When the (10-11) surface of Sn₂In₆Mg in P-3m1 (8.2 Å thick) is calculated with GGA-PBEsol, the γ_surf is 0.5 J m-2.